Simulation summary

When bond scission in SiIOCH(CH3)2* giving CH3CH(CH3)O* and SiI* on C49-TiSi2(021) terminated by Si atoms (lattice constants a < c < b) is calculated with rev-vdW-DF2, the O-Si distance in the transition state (breaking bond) is 2.26 Å, the magnitude of the transition state's imaginary frequency (rigid slab) is 160 cm-1, the net Bader charge on the adsorbate in the transition state is -0.76 e and the zero-point correction to the forward barrier is -0.03 eV.